Calculated properties

Within r2SCAN+D4, mercuric iodide (HgI2) in P-3m1 is found to have a net moment of 0.00 μB/atom. IrBiAs in P21/c was studied in HSE, where its computed band gap equals 0.38 eV. Pb2WO4F2 in Aea2 was studied in r2SCAN, static, by perturbation theory, where its powder's static d equals 3.30 pm/V and its largest static d for like polarisations equals 5.28 pm/V. BaCo2P2 in I4/mmm was studied in r²SCAN (remark: the magnetic order is undecided), where its net moment equals 0.21 μB/atom.